We ran GGA-PBEsol on the (110) surface of beta-LiPb (Pm-3m) (5.0 Å film) and found that its density of states within about 0.2 eV of the Fermi level is 0.577 states/eV per atom.

When tetragonal Ga₃SbS₄ (#139) is calculated with LDA (remark: doubtful), the density of states within about 0.2 eV of the Fermi level is 0.461 states/eV per atom.

We ran vdW-DF2 on the (11-20) trigonal TiCoNi₂Al₂ surface (#156) (4.1 Å thin film) and found that its density of states within about 0.2 eV of the Fermi level is 0.904 states/eV per atom.

When the (001) surface of Pt2Mo-type VNi2 (Immm) (11.3 Å film) is calculated with r²SCAN, the density of states within about 0.2 eV of the Fermi level is 1.164 states/eV per atom.